Simulation summary

We ran r2SCAN, for its lowest face on ScTi2N3 (P-3m1) and found that its E_surf is 1.46 J/m^2 and its work function is 2.48 eV.
When TcAl6 (Cmcm) is measured, the density is 3.83 g/cm³ (X-ray). We ran DFT (r2SCAN) on TcAl6 (Cmcm) and found that its density is 3.89 g/cc, its cohesive energy E_c is 4.26 eV per atom and its density of states at the Fermi energy is 0.219 per eV per atom.
We ran DFT (r2SCAN) on the (100) surface of TiGeO4 (Cmmm) and found that its E_surf is 0.81 J/m^2.
We ran DFT (r2SCAN) on Ti8Rh7Al15 (Imm2) and found that its magnetization M is 0.00 Bohr magnetons per atom.